Computed values

1. Rh$_2$InSn (100) in I4/mmm, no. 139, 4.4 Å thick: hybrid DFT (HSE06) density of states within about 0.2 eV of the Fermi energy 0.548 states/eV per atom
2. RhSb in Pnma: vdW-DF3-opt1 density of states within about 0.2 eV of the Fermi energy 0.430 states/eV per atom
3. La2OsRhSi4 in Pm: DFT (r2SCAN) unit-cell edge length a 4.273 Å, lattice parameter b 4.137 Å, unit-cell parameter c 8.897 Å, ρ$_{calc}$ 7.431 g/cc, mean distance to the closest neighbouring atom 2.587 Å, average distance d$_{avg}$ from Os to the 4 nearest atoms 2.397 Å
4. LaBiO$_4$ (001) in C2/c, no. 15, 6.2 Å thick: hybrid DFT (HSE06) ionization energy 6.49 eV
5. Pd$_2$B (110) in Pnnm, no. 58, 3.5 Å thick: vdW-DF density of states within about 0.2 eV of the Fermi energy 0.468 states/eV per atom
6. Ru$_3$Rh in P6$_3$/mmc, no. 194, $\mathrm{Pt_{Ru}}$, sublattice concentration 1/18: DFT-PBEsol substitutional energy 0.10 eV
7. Ca$_2$AgAl$_7$ in C222, no. 21, $\mathrm{Cd_{Al}}$ (site 4 of 5), sublattice concentration 1/21: DFT (r2SCAN) density of states within about 0.4 eV of the Fermi energy 0.252 states/eV per atom
8. RbCdZrF$_7$ in Cmcm, no. 63, $\mathrm{Hg_{Cd}}$, sublattice concentration 1/4: hybrid DFT (HSE06) calculated largest energy gap near the Fermi level 6.055 eV, calculated ε(lowest unoccupied) − ε(highest occupied) 6.055 eV
9. MgWRh$_2$ (110) in P4/mmm, no. 123, 4.0 Å thick: HISS density of states within about 0.2 eV of the Fermi energy 0.628 states/eV per atom
10. PtAu3 in R-3m, (11-20) surface, 5.7 Å film: DFT (r2SCAN) density of states within about 0.2 eV of the Fermi energy 0.462 states/eV per atom
11. TaNiGa (10$\bar{1}$0) in P$\bar{6}$2m, no. 189, 5.4 Å thick: r2SCAN+rVV10 surface energy σ 3.07 J/m^2
12. Cd$_3$MnS$_2$Se$_2$ in C2/m, no. 12: DFT-PBEsol unit-cell edge length a 6.657 Å, lattice parameter b 3.834 Å, unit-cell parameter c 12.87 Å, ρ$_{calc}$ 6.306 g/cc, mean distance to the closest neighbouring atom 2.678 Å, average distance d$_{avg}$ from Mn to the 6 nearest atoms 2.659 Å
13. Hf$_2$AsP (11$\bar{2}$0) in P6$_3$/mmc, no. 194, 7.4 Å thick: DFT-PBEsol density of states within about 0.2 eV of the Fermi energy 0.548 states/eV per atom
14. KAg2PSe4 in I-42m, (100) surface, 6.8 Å film: DFT (r2SCAN) ionization energy 4.92 eV
15. Ni$_2$CuAl$_2$ (11$\bar{2}$0) in R3m, no. 160, 5.3 Å thick: HSE03 E$_{vac}$ − E$_F$ 4.27 eV
16. Mo$_2$VO$_6$ (001) in P4$_2$/mnm, no. 136, 4.2 Å thick: BEEF-vdW electron affinity χ 4.86 eV